| crystal | symmetry | case | method | surface energy [J/m²] |
|---|---|---|---|---|
| Mn₂AlSb(001) surface | P2₁, #4 | 9.9 Å film | PBE | 0.98 |